DFT (r2SCAN) gives HgRu₂Ce₆ (space group C2/m) an unsigned quadrupole coupling constant (QCC) of Hg of 86.9 MHz and a highest nuclear quadrupole resonance frequency of mercury of 46.1 MHz.

HSE06 + SOC predicts that AlBa₃P₃ (space group Cmce) has an intrinsic S at T = 600 K (DOS scattering model) of -866 μV/K.